[r²SCAN] TaNiIr intermetallic (space group #12), 193Ir Mössbauer spectrum: quadrupole splitting (Ir) = 0.86 mm/s, field gradient Vzz (Ir) = 5.25 ×10²¹ V/m², field gradient's asymmetry (Ir) = 0.64